Calculated properties

crystal & space group & case & theory & remark & result \\
\hline
Ge$_3$Si & Pmm2, No. 25 & - & HSE12s & - & computed E$_g$^dir 0.720 eV \\
C$_3$NH$_5$Br & P$\bar{1}$, No. 2 & 2D form, thickness of 2 layers & HISS & doubtful & electron band mass 2.03 m0 \\